DFT results

We ran HSE06+D3 on Na2SbBr5 in No. 2 (window: 150 450) (remark: with a line 86% as strong at 186 cm⁻¹) and found that its Raman shift of the strongest line from 150 to 450 cm⁻¹ calculated with HSE06 is 198 cm-1. We ran r2SCAN+U on SnCuF6 in No. 2 and found that its maximum local magnetic moment is 0.84 μ_B, its magnetisation μ0M is 0.00 T and its energy change from FM to the most stable non-FM ordering is -1 meV per magnetic atom. When Y8O7 in Fm-3m is calculated with r2SCAN meta-GGA, the rigidity modulus is 65 GPa and the E is 169 GPa. When Sc2Nb2C3 in P4/mmm is calculated with r2SCAN meta-GGA, the rigidity modulus is 142 GPa and the E is 348 GPa. When W3O6(P2O7) in Pnma is calculated with r2SCAN+rVV10, the maximum local magnetic moment is 0.14 μ_B, the magnetisation μ0M is 0.03 T, the absolute DOS spin polarization at EF is 36 % and the energy change from FM to the most stable non-FM ordering is 5 meV per magnetic atom. When a Sn2SiS4(10-1) slab in No. 4 is calculated with r2SCAN+rVV10, the surface energy per unit area is 0.19 J/m². When InSnS2 in P4/mmm is calculated with r2SCAN+rVV10, for the best-conducting or the mean polarisation (remark: above a zero of ε1 at 0.76 eV that is too damped to count), the first plasmon energy Ep (best-conducting or mean polarisation) is 15.39 eV. We ran r2SCAN+rVV10 on In3BiTe2 in No. 139 and found that its bulk modulus B is 49 GPa. When AgHg2AlTe4 in I-42m (temperature: 300) is calculated with r2SCAN+rVV10, the r2SCAN BTE lattice thermal conductivity along c at room temperature is 0.43 W/(m·K). When Ga6O3N4 in No. 44 is calculated with r2SCAN meta-GGA, the V/N is 12.5 Å³ per atom. When Cr6HoGe4 in No. 5 is calculated with r2SCAN meta-GGA (remark: 4f levels left out), the calculated electronic band gap is 0.00 eV. When CaSi2B2O8 in No. 147 (temperature: 300, mass of: Si, mass: 72.6) is calculated with Boltzmann equation in PET-MAD, on a structure that the potential relaxed and DFT didn't, with Si's mass set to 72.6, the orientationally averaged κph at room temperature from the BTE with a machine-learned force field and an artificial mass for one element is 13.00 W/(m·K), the largest eigenvalue of the κl tensor at room temperature (Peierls–Boltzmann equation, machine-learned force field, mass of one species rescaled) is 15.68 W/(m·K), the Boltzmann-transport lattice thermal conductivity κl along the poorest-conducting direction at room temperature from a machine-learned force field after mass substitution on one element is 7.63 W/(m·K), the ratio of maximum to minimum directional lattice thermal conductivity at room temperature from the Boltzmann transport equation with a machine learning potential and a modified atomic mass for one element is 2.06, the directionally averaged lattice thermal conductivity of the isotopically pure crystal at room temperature from the Boltzmann transport equation using a machine-learned interatomic potential, with a modified mass for one element is 13.18 W/(m·K) and the phonon ⟨Γ/ω⟩ at room temperature (MLIP, BTE, modified mass for one element) is 0.96 %. When LiMgO in P-3m1 is calculated with r2SCAN, from the optical spectrum, the free-carrier plasma frequency ωp is 3.16 eV. When BiCo2Ta2KSb2 in No. 156 is calculated with HSE06 hybrid DFT, the calculated electronic band gap is 0.50 eV. We ran HSE06 hybrid DFT on Zr3O3N2 in No. 63 and found that its calculated electronic band gap is 4.10 eV. When CuCl3 in No. 2 is calculated with r2SCAN+U+rVV10, the calculated min. direct gap is 0.51 eV. We ran HSE06 hybrid DFT on CaNa2K2P14 in No. 148 and found that its total magnetic moment per atom is 0.00 Bohr magnetons per atom. When InAgSi2AsP3 in No. 1 is calculated with r2SCAN meta-GGA, the formation energy from the elements is -0.20 eV per atom. We ran r2SCAN+U on a NbFeO4(101) slab in No. 18 and found that its VBM depth below vacuum is 7.19 eV. When SbTe4 in R-3m is calculated with r2SCAN meta-GGA, the majority-minus-minority spin polarisation of the current is 0.00 %, the ωp,min over all directions is 6.73 eV, the plasma frequency maximized over polarization directions is 7.82 eV, the electron mean free path–resistivity product λρ_0 is 10.6 10⁻¹⁶ Ω m², the ρλ along the best axis is 9.8 10⁻¹⁶ Ω m² and the ρ × λ (worst-case axis) is 12.6 10⁻¹⁶ Ω m². When WSc2C3 in No. 12 is calculated with r2SCAN meta-GGA, the density is 7.47 g/cm^3, the energy above the convex hull of competing phases is 0 meV atom⁻¹, the E_coh per atom is 7.03 eV per atom and the DOS at the Fermi level is 0.14 per eV per atom. When GaInS3 in No. 9 (ISPIN = 1) is calculated with r2SCAN meta-GGA, the formation energy from the elements is -0.80 eV per atom. When AgIn2SbTe2 in I-4m2 is calculated with r2SCAN+rVV10, the phonon thermal conductivity κph in the direction where it is highest, from the Boltzmann equation with r2SCAN at room temperature is 2.50 W/(m·K). We ran HSEsol on BiLiO2 in No. 31 and found that its total magnetic moment per atom is 0.00 Bohr magnetons per atom. We ran DFT (PBEsol) on Mo2V3Ge3 in No. 193 and found that its total magnetic moment per atom is 0.00 Bohr magnetons per atom. When Ta7Cu6LuO22 in No. 2 is calculated with r2SCAN+U, the rigidity modulus is 48 GPa and the E is 134 GPa. When SnSb4As3 in P-3m1 is calculated with r2SCAN, from the Fermi surface, the direction-averaged plasma frequency is 1.79 eV. We ran r2SCAN meta-GGA on Y2Sc2Te3Se2S2 in P-1 and found that its bulk modulus B is 47 GPa. When SnNb2Ta in No. 131 is calculated with r2SCAN meta-GGA, the V/N is 18.6 Å³ per atom. When Cd2TeSe in No. 122 is calculated with HSE06 hybrid DFT, the calculated electronic band gap is 1.46 eV. When KAlSn5 in P1 is calculated with HSE06 hybrid DFT, the calculated electronic band gap is 0.85 eV. When Mg3SrGeN4 in No. 84 is calculated with r2SCAN meta-GGA, the V/N is 13.0 Å³ per atom.